Computed values

* Li2MgS2 (space group P-3m1): r2SCAN meta-GGA net magnetic moment μ 0.00 μB/atom
* CaLaSi (space group I4/mmm): r2SCAN meta-GGA net magnetic moment μ 0.00 μB/atom
* Fe2HfO4 (space group I41/a): r2SCAN meta-GGA net magnetic moment μ 0.00 μB/atom
* Na5Mn3F12 (space group P-1): r2SCAN+U net magnetic moment μ 0.20 μB/atom
* MnCrO4 (manganese chromate) (space group Cmcm): GGA-PBE net magnetic moment μ 0.00 μB/atom; vs experiment: Mn0.5Cr0.5O2 (alloy, orthorhombically distorted rutile, CaCl2 type, Pnnm): saturation moment per atom 0.107 μB
* RbK4Cl5 (space group Pmmm): r2SCAN+rVV10 net magnetic moment μ 0.00 μB/atom
* ordered TeI0.5Br0.5 (space group Cm): r2SCAN+rVV10 net magnetic moment μ 0.00 μB/atom
* Li3Mn4Ni4Ge4 (space group R3m): r2SCAN meta-GGA net magnetic moment μ 1.02 μB/atom
* Na2SiAs2 (space group Ibam): GGA-PBE net magnetic moment μ 0.00 μB/atom
* OsTeS (space group P213): GGA-PBE net magnetic moment μ 0.00 μB/atom
* NiFeBO4 (space group Pnma): r2SCAN meta-GGA net magnetic moment μ 0.00 μB/atom
* CsBF4 (space group P4/n): HSE06 hybrid DFT net magnetic moment μ 0.00 μB/atom